CaIr4Si2 (P42/mnm); r²SCAN; ⟨ε2^inter⟩ (800–2500 nm) 26